{"compound": "InGaZnO₄ (amorphous, low density, 4.75 g/cm³)", "system": "12 non-hydroxyl O atoms (those within 4 Å of the defect) at interstitial H (charge -1; as a hydroxyl; nearest metals Ga at 2.5 Å, Zn at 2.7 Å, In at 2.8 Å, In at 3.1 Å and In at 3.1 Å)", "method": "r2SCAN meta-GGA", "remark": "not checked against measurements; a learned potential made the glass; metals trap two of the electrons, and in HSE06 such forms are almost never as stable as charge +1; includes a lasting rearrangement of the glass; without the cell's charged background, about 0.2 eV higher per unit of positive charge", "average defect-induced change in the initial-state O 1s binding energy of the same atoms [eV]": 0.10}
{"compound": "amorphous In-Ga-Zn-O (In:Ga:Zn = 3:1:1)", "system": "13 O atoms (those within 4 Å of the defect) at an O vacancy (charge +2; the missing O was bonded to 2 In and 2 Zn; nearest metals Zn at 2.2 Å, Zn at 2.7 Å, In at 2.9 Å, Ga at 3.1 Å and Ga at 3.1 Å)", "method": "r2SCAN meta-GGA", "remark": "not checked against measurements; a learned potential made the glass; without the cell's charged background, about 0.2 eV higher per unit of positive charge", "average defect-induced change in the initial-state O 1s binding energy of the same atoms [eV]": 0.13}